DFT results

| compound | case | theory | ionization potential [eV] |
|---|---|---|---|
| rock-salt strontium telluride(110) slab | 18.7 Å thick | HSE06+D3(BJ) | 4.6 |